First-principles data

optB88-vdW run on ZrW₄N₅ (No. 87), lattice parameters set to ZrTi₄N₅ values finished: calculated band gap = 0.00 eV
RPBE run on Ti₃PdSi₄ (No. 6) finished: calculated band gap = 0.00 eV
r2SCAN run on CuPt-ordered In2PAs (R3m), -1.5% biaxial strain in the (10-10) plane finished: calculated band gap = 0.52 eV
PBE0@PBE run on Os₂Ge₃ (No. 116) finished: calculated band gap = 2.02 eV